First-principles data

Ti2Ni2RhPtAl2 (P-4m2) | DFT-r2SCAN | mean Bader charge (Ti) 1.50 e | mean Bader charge (Ni) -0.83 e | mean Bader charge (Rh) -2.27 e | mean Bader charge (Pt) -2.55 e | mean Bader charge (Al) 1.75 e
Ba2PbTe3 (#71) | r²SCAN+rVV10 | mean Bader charge (Ba) 1.40 e | mean Bader charge (Pb) 0.83 e | mean Bader charge (Te) -1.21 e
La2CuAu (Pmn21) | DFT-r2SCAN | mean Bader charge (La) 1.30 e | mean Bader charge (Cu) -0.98 e | mean Bader charge (Au) -1.62 e
Fr2AgGaF6 (#225) | DFT-r2SCAN | mean Bader charge (Fr) 0.94 e | mean Bader charge (Ag) 0.81 e | mean Bader charge (Ga) 2.17 e | mean Bader charge (F) -0.81 e
Ca2Zn3Ga5 (#115) | DFT-r2SCAN | mean Bader charge (Ca) 1.39 e | mean Bader charge (Zn) -0.35 e | mean Bader charge (Ga) -0.35 e
SrRhPt (Imma) | DFT-r2SCAN | mean Bader charge (Sr) 1.33 e | mean Bader charge (Rh) -0.50 e | mean Bader charge (Pt) -0.83 e
La3Pt3Ge (#12) | DFT-r2SCAN | mean Bader charge (La) 1.51 e | mean Bader charge (Pt) -1.45 e | mean Bader charge (Ge) -0.19 e
FeTi3(PO4)6 (#146) | r²SCAN+U | mean Bader charge (Fe) 2.09 e | mean Bader charge (Ti) 2.53 e | mean Bader charge (P) 3.92 e | mean Bader charge (O) -1.38 e
NiPt (#141) | DFT-r2SCAN | mean Bader charge (Ni) 0.38 e | mean Bader charge (Pt) -0.38 e
ZnCo4S8 (#216) | DFT-r2SCAN | mean Bader charge (Zn) 0.92 e | mean Bader charge (Co) 0.79 e | mean Bader charge (S) -0.51 e
Rb2MgNp2S6 (#12) | r²SCAN+rVV10 | mean Bader charge (Rb) 0.82 e | mean Bader charge (Mg) 1.71 e | mean Bader charge (Np) 2.06 e | mean Bader charge (S) -1.25 e
La6GaSi2 (#71) | DFT-r2SCAN | mean Bader charge (La) 0.84 e | mean Bader charge (Ga) -1.91 e | mean Bader charge (Si) -1.56 e
Li2NiP2S6 (#149) | DFT-r2SCAN | mean Bader charge (Li) 0.90 e | mean Bader charge (Ni) 0.87 e | mean Bader charge (P) 1.26 e | mean Bader charge (S) -0.86 e
ZrP2 (#140) | DFT-r2SCAN | mean Bader charge (Zr) 1.81 e | mean Bader charge (P) -0.90 e
MnTiNbSe4 (#1) | DFT-r2SCAN | mean Bader charge (Mn) 1.15 e | mean Bader charge (Ti) 1.54 e | mean Bader charge (Nb) 1.41 e | mean Bader charge (Se) -1.03 e
CePtGa3 (I4mm) | DFT-r2SCAN | mean Bader charge (Ce) 1.56 e | mean Bader charge (Pt) -1.53 e | mean Bader charge (Ga) -0.01 e
C8H8BrNO (#2) | r²SCAN+rVV10 | mean Bader charge (C) 0.06 e | mean Bader charge (H) 0.14 e | mean Bader charge (O) -0.78 e | mean Bader charge (N) -0.69 e | mean Bader charge (Br) -0.08 e
SrAu3Sn3 (#59) | DFT-r2SCAN | mean Bader charge (Sr) 1.46 e | mean Bader charge (Au) -0.89 e | mean Bader charge (Sn) 0.40 e
K4Rh3IrO8 (#166) | DFT-r2SCAN | mean Bader charge (K) 0.82 e | mean Bader charge (Rh) 1.26 e | mean Bader charge (Ir) 1.34 e | mean Bader charge (O) -1.05 e
Co5(TeO3)4Cl2 (#15) | r²SCAN+U+rVV10 | mean Bader charge (Co) 1.43 e | mean Bader charge (Te) 2.34 e | mean Bader charge (Cl) -0.72 e | mean Bader charge (O) -1.25 e
VMoP2 (#44) | DFT-r2SCAN | mean Bader charge (V) 1.16 e | mean Bader charge (Mo) 0.77 e | mean Bader charge (P) -0.97 e
Y3Rh9Sn3Si2 (P-62m) | DFT-r2SCAN | mean Bader charge (Y) 1.75 e | mean Bader charge (Rh) -0.89 e | mean Bader charge (Sn) 0.49 e | mean Bader charge (Si) 0.65 e
Tl3PuSb2Se6 (#12) | r²SCAN+rVV10 | mean Bader charge (Tl) 0.54 e | mean Bader charge (Pu) 1.71 e | mean Bader charge (Sb) 1.04 e | mean Bader charge (Se) -0.90 e
AgNiIrF6 (#163) | r²SCAN+U | mean Bader charge (Ag) 0.86 e | mean Bader charge (Ni) 1.49 e | mean Bader charge (Ir) 1.71 e | mean Bader charge (F) -0.68 e